DFT results

ordered Sc0.25Ga0.75N (#8), vacant N site, 2a site at (0.06, 0, 0.71)
functional: HSE06
remark: further charges may be stable
(-/0) CTL above the VBM: 3.20 eV
(-/0) CTL below the CBM: 0.19 eV

tetragonal spinel copper manganite, (001) face, terminated by a half layer of Cu over 2 O
functional: r2SCAN
isotropic surface stress f (tensile positive): 3.2 N/m

AsSF (#11), F-on-S antisite defect
functional: r²SCAN+rVV10 with HSE06 band edges
(0/+) CTL above the VBM: 0.83 eV
(0/+) CTL below the CBM: 2.62 eV
(-/0) CTL above the VBM: 2.08 eV
(-/0) CTL below the CBM: 1.36 eV

K2Zn(H2P2O7)2·2H2O (#2), substitutional Cl on the O site, 2i site at (0.05, 0.21, 0.77)
functional: r²SCAN with HSE06 band edges
(-/+) CTL above the VBM: 4.14 eV
(-/+) CTL below the CBM: 3.00 eV

θ-aluminum oxide, H interstitial defect adjacent to substitutional N on the O site
functional: HSE06
metastable (+/2+) CTL above the VBM: 0.97 eV
metastable (+/2+) CTL below the CBM: 5.60 eV
metastable (0/+) CTL above the VBM: 0.55 eV
metastable (0/+) CTL below the CBM: 6.02 eV
metastable (2-/-) CTL above the VBM: 4.73 eV
metastable (2-/-) CTL below the CBM: 1.84 eV

CuSiO3 (Pmma), neutral Si vacancy, Si-rich
functional: r²SCAN+rVV10
unrelaxed defect formation energy: 14.28 eV

Ba2Zr7O16 (#148), substitutional N on the O site, Wyckoff site 18f, x = 0.01, y = 0.29, z = 0.14
functional: r²SCAN with HSE06 band edges
remark: further charges may be stable
(2+/3+) CTL above the VBM: 1.01 eV
(2+/3+) CTL below the CBM: 4.41 eV
(-/2+) CTL above the VBM: 1.95 eV
(-/2+) CTL below the CBM: 3.47 eV

In2Te3 (indium(III) telluride) (#109), substitutional Mg on the In site
functional: DD-RSH-CAM
remark: further charges may be stable
(-/+) CTL above the VBM: 0.33 eV
(-/+) CTL below the CBM: 1.98 eV

HfCr2 (#227), (111) face, terminated by 3 Cr over Hf
functional: r2SCAN
work function: 4.12 eV

MgCdO2 (Cm), interstitial Mg
functional: r²SCAN with HSE06 band edges
remark: further charges may be stable
(+/2+) CTL above the VBM: 2.17 eV
(+/2+) CTL below the CBM: 0.25 eV
(0/+) CTL above the VBM: 2.36 eV
(0/+) CTL below the CBM: 0.06 eV

Hf2Si (dihafnium silicide) (#140), (110) face, terminated by Hf over 2 Si
functional: r2SCAN
work function: 3.08 eV

Al2SiTe (#122), (101) face, terminated by a half layer of Al over Te, from the bulk band edges
functional: HSE06
valence band maximum below the vacuum level: 5.11 eV

diamond-cubic Ge (Fd-3m), Mg on Ge's site
functional: r²SCAN with HSE06 band edges
remark: further charges may be stable
unpaired electron count at charge 0: 0.00
unpaired electron count at charge -1: 1
unpaired electron count at charge -2: 0.00

niobium iron antimonide half-Heusler, (111) face, terminated by Nb over Fe, from the bulk band edges
functional: r2SCAN
electron affinity: 2.80 eV

Cd0.1Zn0.9SnAs2 (#122), random alloy
functional: r²SCAN+rVV10
average Cd–As nearest-neighbor distance: 2.61 Å
average Zn–As nearest-neighbor distance: 2.46 Å

BaYAgTe3 (#63), substitutional Zr on the Y site
functional: HSE06
remark: further charges may be stable
(0/+) CTL above the VBM: 0.84 eV
(0/+) CTL below the CBM: 0.52 eV